Simulation summary

h-boron nitride [#194], point defect Ta_B
functional: DD-RSH-CAM
emission bandwidth at room temperature for hole capture by a center of charge 0: 0.59 eV

ordered Hf0.5Zr0.5O2 [#2], point defect C_O, chemically ordered alloy, 2i lattice site, neighbour shell of 1 Hf, 2 Zr and 1 O with mean radius 2.20 Å
functional: DD-RSH-CAM
emission FWHM at room temperature for electron capture in charge state +4: 0.85 eV

4H-SiC [P63mc], La on C's site, on the 2b site with 4 Si neighbours at a mean 1.88 Å
functional: DD-RSH-CAM
remark: this method missed its lab check on levels
emission bandwidth at room temperature for hole capture by a center of charge -1: 0.35 eV

2H-tungsten diselenide [#194], point defect Br_Se
functional: DFT-HSE06
remark: not converged with the cell's size; this method missed its lab check on levels
emission bandwidth at room temperature for hole capture by a center of charge 0: 0.22 eV

gallium nitride, point defect Re_Ga
functional: DD-RSH-CAM
emission bandwidth at room temperature for hole capture by a center of charge +1: 0.51 eV

monoclinic HfO2 [P21/c], interstitial K
functional: DD-RSH-CAM
remark: the carriers may be the host's own; a lower state may be missing; this method missed its lab check on levels
emission bandwidth at room temperature for hole capture by a center of charge 0: 0.54 eV

ordered GeSe0.75S0.25 [#2], point defect B_S, alloy with an ordered atomic arrangement
functional: DFT-HSE06
emission FWHM at room temperature for electron capture in charge state -1: 0.26 eV

alpha-gallium oxide [#167], point defect Fe_i
functional: DD-RSH-CAM
remark: a lower state may be missing; this method missed its lab check on levels
emission bandwidth at room temperature for hole capture by a center of charge +2: 0.76 eV

YAl3N4 [#8], point defect H_N, chemically ordered alloy, host site 2a with 2 Al/2 Y coordination, d_avg = 1.99 Å
functional: DFT-HSE06
emission bandwidth at room temperature for hole capture by a center of charge +1: 0.64 eV

wurtzite beryllium oxide, point defect Zr_Be
functional: DD-RSH-CAM
emission bandwidth at room temperature for hole capture by a center of charge +1: 0.87 eV

cubic yttrium oxide [#206], point defect W_Y, Wyckoff 8a site, 6-fold coordinated by O, mean neighbour distance 2.28 Å
functional: DD-RSH-CAM
emission bandwidth at room temperature for hole capture by a center of charge +2: 0.77 eV

hexagonal cadmium sulfide, point defect C_S
functional: DFT-HSE06
emission bandwidth at room temperature for hole capture by a center of charge -1: 0.40 eV

zinc oxide, point defect Re_Zn
functional: DD-RSH-CAM
emission bandwidth at room temperature for hole capture by a center of charge +2: 0.63 eV

2H-WS2 [P63/mmc], Re on W's site
functional: DD-RSH-CAM
emission bandwidth at room temperature for hole capture by a center of charge 0: 0.27 eV

polar orthorhombic zirconia, point defect Ni_i
functional: DD-RSH-CAM
remark: a lower state may be missing; this method missed its lab check on levels
emission bandwidth at room temperature for hole capture by a center of charge +1: 0.81 eV

ferroelectric LiTaO3 [R3c], interstitial Mo
functional: DD-RSH-CAM
remark: a lower state may be missing; the guest may have taken a host atom's site; this method missed its lab check on levels
emission FWHM at room temperature for electron capture in charge state +5: 0.78 eV

B-tantalum pentoxide, point defect Sc_Ta
functional: DD-RSH-CAM
emission FWHM at room temperature for electron capture in charge state -1: 0.84 eV

zinc telluride, point defect Mo_i
functional: DD-RSH-CAM
remark: a lower state may be missing; this method missed its lab check on levels
emission FWHM at room temperature for electron capture in charge state +2: 0.30 eV

aluminum nitride, point defect Fe_Al
functional: DD-RSH-CAM
remark: this method missed its lab check on levels
emission bandwidth at room temperature for hole capture by a center of charge -1: 0.65 eV

CuAu-ordered GaAlAs2 [P-4m2], Mo on Ga's site, an ordered alloy
functional: DD-RSH-CAM
emission FWHM at room temperature for electron capture in charge state +1: 0.26 eV

aluminum arsenide, point defect Ba_Al
functional: DFT-HSE06
remark: not checked against measurements
emission bandwidth at room temperature for hole capture by a center of charge -1: 0.29 eV

beta-Si3N4 [P63/m], Rh on Si's site
functional: DFT-HSE06
emission bandwidth at room temperature for hole capture by a center of charge -2: 0.65 eV